When the reaction O-H* + HfI4 → O-HfI3* + HI at a full inhibitor layer of aniline (bound by aniline + OH* → C6H6N* + H2O; 4.2 per nm²), less one molecule per cell, on amorphous HfO2 with 6.7 OH/nm² (lateral cell area: 1.19 nm²) is calculated with optB88-vdW//r²SCAN+rVV10 (remark: not checked against measurements; one patch of a glass that a learned potential made), the ΔE_TS (vs. separated reactants) is 0.26 eV, the activation energy E_a referenced to the adsorbed state is 1.14 eV, the ΔE_TS, inhibited minus uninhibited surface, each at its best site is 2.24 eV, the ΔE_rxn (separated reactants → adsorbed products) is -0.42 eV and the reaction energy from the separated reactants to the separated products is -0.94 eV.

We ran PBEsol ΔSCF on r²SCAN+rVV10 geometries on a C atom (bonded to 2 O and C, and to Ir of the surface) of intact adsorbed CF3COOH on bare Ir(111) (coverage 0.98 per nm²) (remark: its lab check passed, but had no case like this) and found that its carbon 1s electron binding energy below the Fermi level after calibration against a single experimental peak is 286.55 eV.

When the self-trapped-hole peroxide state (q = +2) in a-In-Ga-Zn-O with In:Ga:Zn = 3:1:1 (on atoms within a few Å of an O site at the top of the valence band, originally bonded to Zn at 1.98 Å, Ga at 2.01 Å, In at 2.14 Å, In at 2.27 Å) is calculated with r2SCAN (remark: a learned potential made the glass; not checked against measurements, and a related check on crystals missed; one site in one model; the holes would rather be in the valence band), the trap depth E_c − E_t (+2/0) is 1.09 eV and the trap level E_t − E_v (+2/0) is -0.02 eV.

We ran scalar-relativistic r²SCAN on an isolated system of one neutral zirconium atom and one neutral palladium atom (most stable electronic state found, plus sign indicates excess positive charge on the Pd side) and found that its net electric dipole at a pair distance of 0.7 Å is -3.66 D, its net electric dipole at a pair distance of 0.8 Å is -4.37 D, its net electric dipole at a pair distance of 0.9 Å is -4.67 D, its net electric dipole at a pair distance of 1 Å is -4.93 D, its net electric dipole at a pair distance of 1.1 Å is -4.94 D and its net electric dipole at a pair distance of 1.2 Å is -4.55 D.

We ran r²SCAN+rVV10//rev-vdW-DF2 on adsorbed Si atom on Si-precovered Rh(111), precoverage 10.2 × 10¹⁴ cm⁻² (simulation cell of 1.57 nm² in the surface plane) (remark: the same calculation in rev-vdW-DF2 missed its lab check on clean surfaces; the surface itself rearranges; an adsorbed state may be short-lived; the slab's lower magnetic state isn't used; the clean surface's cell may differ in width) and found that its coverage-induced change in adsorption energy from the clean surface (positive if weaker) is 0.80 eV.

When a Ga atom (bonded to 4 O; 3.67 Å from the defect) at interstitial H (charge +1; as a hydroxyl; nearest metals Zn at 2.4 Å, In at 2.6 Å, In at 2.7 Å, Ga at 2.9 Å and In at 3.4 Å) in amorphous InGaZnO4 of low density (5.53 g/cm³) is calculated with LAK on r²SCAN geometries (remark: such values missed their lab check; a learned potential made the glass; includes a lasting rearrangement of the glass), the ⁷¹Ga NMR quadrupolar coupling parameter C_Q is 10.5 MHz.

We ran rev-vdW-DF2//r²SCAN+rVV10 on Ta(NtBu)(NEtMe)3 adsorbed on α-cristobalite SiO2(101) with 4.9 single silanols per nm² (molecularly adsorbed at 0.61 per nm²) (remark: the same calculation in r2SCAN+rVV10 missed its lab check) and found that its E_ads (negative for stable adsorption) is -1.03 eV.

We ran ωB97M-V//ωB97X-D3(BJ) on the Ru⁺ + Cl dissociation channel of isolated RuCl⁺ (remark: not checked against measurements; includes a large, rough spin-orbit shift; an atom's spin-orbit lowering may be too small) and found that its ΔE_diss(0 K) is 2.52 eV.